Calculated properties

Formula & Space group & Case & Functional & Remark & Result \\
\hline
Σ29 (520)[001] symmetric tilt grain boundary in CsCl-type NiAl & - & - & DFT-PBEsol & not checked against measurements & work of separation per unit area 3.45 J m-2 \\
gallium nitride (GaN) & #186 & wurtzite structure, under a constant hydrostatic pressure of 4 GPa, in tension along [0001], other stresses relaxed, stress and strain counted from the hydrostatic state & DFT-r2SCAN & - & length of the most stretched Ga–N bond at 0% tensile strain 1.942 Å; length of the most stretched Ga–N bond at 1% tensile strain 1.951 Å; length of the most stretched Ga–N bond at 2.5% tensile strain 1.968 Å; length of the most stretched Ga–N bond at 5% tensile strain 2.000 Å; length of the most stretched Ga–N bond at 7.5% tensile strain 2.037 Å; length of the most stretched Ga–N bond at 10% tensile strain 2.085 Å \\
amorphous Hf₂Si₂O₅N₂ network & - & reaction Si-N + NH3 → Si-NH2 + H-N of one molecule with one Si-N bond, at one 1.69 Å bond picked as typical, with the attacked Si bonded to 2 O and 2 N, and the leaving N to 3 Si at angles of 120° and 151° to the bond & PBE0-D3(BJ) on r2SCAN+rVV10 geometries & barely checked against measurements; a learned potential made the glass; other bonds change too; probably about 0.2 eV too low, to judge by coupled cluster on molecules; the search is unsure in glasses with a metal; includes the molecule's move from another atom, where it may react more easily; the attacked bond doesn't fully break & activation energy relative to the molecule's lowest-energy state next to the bond 3.90 eV \\
wurtzite GaN containing 16.7 at.% boron relative to total cations & - & stress-free, one quasi-random Ga40B8N48 cell, single domain & DFT-PBEsol & not checked against measurements & 31 component of the piezoelectric stress tensor e -0.43 C/m²; 15 component of the piezoelectric stress tensor e -0.24 C/m²; e31,f piezoelectric coefficient of a substrate-clamped film -0.34 C/m² \\
TiAl3 & I4/mmm & H trapped at a vacancy of Ti, H next to 1 Ti and 3 Al & DFT-r2SCAN & - & shortest hydrogen-titanium distance 1.87 Å; shortest hydrogen-aluminum distance 1.87 Å; distance from H to the nearest occupied ideal Al lattice site 1.75 Å; distance from H to the nearest Ti vacancy 2.0 Å \\
SiH₂I₂(ads) on IrSi(011) (b < a < c setting) with outermost Si layer & - & - & RPBE//rev-vdW-DF2 & the same calculation in rev-vdW-DF2 missed its lab check; some starts fell apart, so it may be short-lived & adsorption energy E_ads (negative = bound) 0.25 eV; formation energy relative to HI(g), SiH₄(g) and H₂(g) -0.97 eV \\
gas-phase reaction PH2(NH2) → PH + NH3 & - & - & ωB97M(2)//PBE0-D3(BJ) & not checked against measurements; the products need a change of spin & one-step enthalpic barrier at 298 K 245.1 kJ/mol \\
hydrogen-free a-SiOC containing 9 at.% carbon (Si₄₂C₁₀O₆₄ cell) & - & one NO molecule, at one cell's bottleneck, centred 2.82 Å from the nearest atom of the undisturbed glass, closest contact N to O 2.87 Å, at the transition state & r2SCAN+rVV10 & the glass is a bond-switching model; the search can miss sites where the gas takes an electron or reacts; what the saddle joins is unconfirmed; the top is approximate, as no saddle converged & largest harmonic wavenumber of the guest species with the host immobilized 1980 cm⁻¹; ω_harm of the guest (2nd highest mode, fixed host) 140 cm⁻¹; 3rd highest harmonic eigenfrequency of the guest with the glass immobilised 110 cm⁻¹; 4th highest harmonic vibrational wavenumber of the guest in the rigid glass 80 cm⁻¹; 5th highest harmonic vibrational wavenumber of the guest in the rigid glass 70 cm⁻¹ \\